First-principles data

Calculations on MgV4O10 (space group P-1) with Boltzmann equation in r2SCAN+U yield a proportion of κ$_{lat}$ due to intermode phonon tunnelling at 300 K (Boltzmann transport, r²SCAN+U) of 4.87 % and a mean fractional linewidth ⟨Γ/ω⟩ at T = 300 K from the r2SCAN+U phonon Boltzmann equation of 1.81 %.
With Boltzmann equation in r2SCAN+U, we obtain for Zn3Cr3O8 (space group R-3m) a proportion of κ$_{lat}$ due to intermode phonon tunnelling at 300 K (Boltzmann transport, r²SCAN+U) of 3.00 % and a mean fractional linewidth ⟨Γ/ω⟩ at T = 300 K from the r2SCAN+U phonon Boltzmann equation of 1.50 %.
Calculations on NiSeO4 (space group Cmcm) with Boltzmann equation in r2SCAN+U yield a proportion of κ$_{lat}$ due to intermode phonon tunnelling at 300 K (Boltzmann transport, r²SCAN+U) of 2.25 % and a mean fractional linewidth ⟨Γ/ω⟩ at T = 300 K from the r2SCAN+U phonon Boltzmann equation of 1.64 %.
Calculations on AlMoO3 (space group C2/c) with Boltzmann equation in r2SCAN+U yield a proportion of κ$_{lat}$ due to intermode phonon tunnelling at 300 K (Boltzmann transport, r²SCAN+U) of 1.32 % and a r2SCAN+U average phonon linewidth-to-frequency ratio at 300 K of 0.7 %.
With Boltzmann equation in r2SCAN+U, we obtain for CuNb2O6 (space group Pbcn) a proportion of κ$_{lat}$ due to intermode phonon tunnelling at 300 K (Boltzmann transport, r²SCAN+U) of 14.41 % and a mean fractional linewidth ⟨Γ/ω⟩ at T = 300 K from the r2SCAN+U phonon Boltzmann equation of 1.99 %.
Calculations on CaCoF$_6$ (calcium cobalt fluoride) (space group R-3) with Boltzmann equation in r2SCAN+U yield a proportion of κ$_{lat}$ due to intermode phonon tunnelling at 300 K (Boltzmann transport, r²SCAN+U) of 20.48 % and a r2SCAN+U average phonon linewidth-to-frequency ratio at 300 K of 6.2 %.
Calculations on Sr$_2$MnHfO$_6$ (strontium manganese hafnium oxide) (space group I4/m) with Boltzmann equation in r2SCAN+U yield a proportion of κ$_{lat}$ due to intermode phonon tunnelling at 300 K (Boltzmann transport, r²SCAN+U) of 12.11 % and a mean fractional linewidth ⟨Γ/ω⟩ at T = 300 K from the r2SCAN+U phonon Boltzmann equation of 2.72 %.
With Boltzmann equation in r2SCAN+U, we obtain for CaVO2 (space group R-3m) a proportion of κ$_{lat}$ due to intermode phonon tunnelling at 300 K (Boltzmann transport, r²SCAN+U) of 0.00 % and a mean fractional linewidth ⟨Γ/ω⟩ at T = 300 K from the r2SCAN+U phonon Boltzmann equation of 0.70 %.